| crystal | system | theory | remark | result |
|---|---|---|---|---|
| vitreous GeSe2 | one He atom, guest stationary in the most stable position of one cell, its centre 3.54 Å from the nearest atom of the empty glass, nearest guest–host pair He–Se at 3.54 Å | r2SCAN+rVV10 | a learned potential made the glass | harmonic wavenumber of the guest with the glass held still (highest mode) 80 cm-1; harmonic wavenumber of the guest with the glass held still (2nd highest mode) 70 cm-1; harmonic wavenumber of the guest with the glass held still (3rd highest mode) 70 cm-1 |
| vitreous GeS2 | one triplet O2 molecule, transition state with closest guest–host pair O···S at 2.94 Å, in one cell's bottleneck centred 2.42 Å from the nearest atom of the glass without the guest | r2SCAN+rVV10 | a learned potential made the glass; the search can miss sites where the gas takes an electron or reacts; the top is approximate, as no saddle converged | harmonic wavenumber of the guest with the glass held still (highest mode) 1600 cm-1; harmonic wavenumber of the guest with the glass held still (2nd highest mode) 190 cm-1; harmonic wavenumber of the guest with the glass held still (3rd highest mode) 160 cm-1; harmonic wavenumber of the guest with the glass held still (4th highest mode) 100 cm-1; harmonic wavenumber of the guest with the glass held still (5th highest mode) 70 cm-1 |